| formula | space group | theory | result |
|---|---|---|---|
| fluorite-type Ga₂Pt | - | r2SCAN | ω_log (r2SCAN) 8.9 meV; clean-limit London penetration depth (r2SCAN) 30 nm; r2SCAN superconducting coherence length in the clean limit 415 nm; Fermi-surface variation of the superconducting energy gap Δ calculated with r2SCAN 20 %; λ⟨ω²⟩ (r2SCAN) 118 meV²; thermodynamic critical field Hc at 0 K 20 mT |
| PtZnGe | R-3m | r2SCAN | ω_log (r2SCAN) 9.1 meV; clean-limit London penetration depth (r2SCAN) 40 nm; r2SCAN superconducting coherence length in the clean limit 1504 nm; λ⟨ω²⟩ (r2SCAN) 90 meV² |
| CaGa | Cmcm, No. 63 | r2SCAN | ω_log (r2SCAN) 8.6 meV; clean-limit London penetration depth (r2SCAN) 59 nm; r2SCAN superconducting coherence length in the clean limit 559 nm; Fermi-surface variation of the superconducting energy gap Δ calculated with r2SCAN 135 %; λ⟨ω²⟩ (r2SCAN) 94 meV² |
| Au₂Y | I4/mmm, No. 139 | r2SCAN | ω_log (r2SCAN) 9.6 meV; λ⟨ω²⟩ 34 meV² |
| AlAuSr | P2₁3, No. 198 | r2SCAN | ω_log (r2SCAN) 10.1 meV; λ⟨ω²⟩ 51 meV² |
| BrCa₂H₂ | P-3m1, No. 164 | r2SCAN | ω_log (r2SCAN) 29.0 meV; clean-limit London penetration depth (r2SCAN) 102 nm; r2SCAN superconducting coherence length in the clean limit 1365 nm; λ⟨ω²⟩ (r2SCAN) 1325 meV² |